Computed values

According to hybrid DFT (HSE06), CuTiTaO5 (P21/c) has a theoretical band gap of 2.52 eV.
According to DFT (r2SCAN), SrCuSb2O5 (P-3) has a net moment of 0.00 μB/atom.
At the DFT (r2SCAN) level, CoSc2VN4 (P-1) shows a volume of 10.3 Å³/atom.
According to hybrid DFT (HSE06), MgB12H9 (P1) has a theoretical band gap of 4.17 eV.
At the r2SCAN+U+rVV10 level, BiV3O6 (Pna21) shows a largest atomic moment of 1.50 μB, a magnetisation of 0.00 T and a lead of parallel spins over the best other order of -10 meV per magnetic atom.
At the r2SCAN+U level, Fe2O(SO4)2·6H2O (P-1) shows a density of 2.11 g/cm³ and an energy above competing phases of 39 meV/atom.
According to r2SCANh, K2Cu3O4 (C2/m) has a theoretical least direct gap of 2.19 eV, a density of 4.90 g/cm³ and an energy above competing phases of 101 meV/atom.
At the r2SCAN+DMFT at 600 K with a fixed double counting, paramagnetic level, Pd4S (tetrapalladium sulfide) (P-421c) shows a paramagnet's gap by DMFT of 0.0 eV, a mass enhancement by DMFT of 1.07, an electronic heat capacity coefficient γ by DMFT, per formula unit of 5.5 mJ/(mol K²), a largest instantaneous local moment along one axis by DMFT of 0.68 μB and a paramagnet's largest lasting local moment along one axis by DMFT of 0.02 μB.